rVV10 gives Sn3Te8Zr in R-3m a lowest optical phonon frequency at Γ (imaginary shown as negative) of 20.90 cm^-1.

LDA predicts that α-SnO in P4/nmm (-1% uniaxial strain along [110]) has a DOS within ~0.2 eV of EF of 0.048 states/eV per atom.

HSE06+D3(BJ) gives GaIn3S2Se2 in Cm (at 1.5 GPa) a cell volume per atom of 22 Å^3/atom.

HSE03+SOC gives NbRuNiAl in I-4m2 (remark: without LO-TO splitting) a highest Γ-point phonon frequency of 340 cm^-1.